First-principles data

We ran r2SCAN on Pt3Pd3Ge2Si (P-6) and found that its average DOS within approximately ±0.2 eV of the Fermi level is 0.190 states/eV per atom.